First-principles data

YPd$_2$Be$_3$ [No. 47]; GGA-PBEsol; energy of formation -0.5 eV per atom